Computed values

crystal & symmetry & theory & remark & result \\
\hline
DyRbTe$_{3}$Zn & Cmcm & GW (G0W0@r²SCAN) & 4f levels left out & calculated E$_{g}$^dir 2.69 eV; spectral weight of the quasiparticle peak at the VBM 0.78; quasiparticle weight at the conduction band minimum 0.79; calculated band gap including spin-orbit coupling 2.46 eV; calculated SOC-corrected minimum direct gap 2.46 eV \\
CaPd3O6 & Cmmm & DFT-HSE06 & - & calculated E$_{g}$^dir 1.23 eV; calculated band gap including spin-orbit coupling 1.17 eV; calculated SOC-corrected minimum direct gap 1.22 eV \\